[DFT-PBEsol] ScCuSTe (Pmm2): formation energy per atom = -1.0 eV/atom